Crystal, System, Theory, Remark, ¹¹⁵In Fermi contact hyperfine coupling [MHz], Principal ¹¹⁵In hyperfine coupling constant of least magnitude [MHz], ¹¹⁵In HFCC (intermediate-magnitude principal component) [MHz], Principal hyperfine parameter A_ii of ¹¹⁵In (largest in magnitude) [MHz]
low-density amorphous InGaZnO4 (5.53 g/cm³), "In atom (neighbours O at 2.05, 2.10, 2.15 and 2.20 Å; H at 2.01 Å; nearest metal Zn at 2.97 Å; 2.01 Å from the defect) at an O vacancy holding one H (charge 0; as H on metal; the missing O was bonded to 1 In and 2 Zn; nearest metals Zn at 1.5 Å, Zn at 2.2 Å, In at 2.3 Å, Ga at 3.0 Å and Zn at 3.4 Å)", HSE06 on r2SCAN geometries, not checked against measurements; a learned potential made the glass; it may ionize in a larger cell; this method's Ga and In couplings were 30 to 70% too small in two measured radicals; the isotropic part lacks core polarization; this form is never the stable one in HSE06, 620, 589, 592, 679